Simulation summary

N on O's site near the interface of amorphous Al2O3 on amorphous InGa3Zn2O8 (1.8 Å into the amorphous Al2O3 from interface 1, at a site bonded to 2 Al + 1 Ga) was studied in HSE06 hybrid DFT (remark: one site in one model), where its net spin magnetic moment in charge state +1 equals 0.00 μ_B, its length of the shortest bond formed by the N atom, with O, charge state +1 equals 1.532 Å and its IAO partial charge on N (charge state +1) equals -0.60 e.